trigonal Li2ZnIn4Se4S2 (P-3m1) was studied in r2SCAN with independent particles and HSE06's gap, at long wavelengths, where its long-wave birefringence by independent particles equals 0.100 and its long-wave refractive index by independent particles equals 2.57.

Within r2SCAN+rVV10, the (110) surface plane of tetragonal LiBTe2 (I-42d) is found to have an ionization energy of 5.15 eV.

Within r2SCAN, Sr4La5C18 (P4/mmm) is found to have a density of 4.38 g/cm³, a cohesive energy of 6.28 eV/atom and a states at Fermi level of 0.25 per eV per atom.

TiNb2MoB4C2 (R3m) was studied in PBEsol, where its bulk modulus equals 301 GPa.

Within HSE06, rhombohedral RbLi6SbO6 (R-3m) is found to have a theoretical band gap of 5.21 eV.

Within r2SCAN+rVV10, the (11-22) surface plane of hexagonal Pb4Bi3 (P63/m) (remark: perhaps lowered by a distortion) is found to have a surface energy of 0.47 J/m2.

Within r2SCANh, tetragonal Ga2Te (P41212) is found to have a theoretical least direct gap of 1.15 eV and a density of 5.04 g/cm³.

The (131) surface plane of orthorhombic VW4Mo4 (Fmmm) was studied in r2SCAN, where its work function equals 4.28 eV.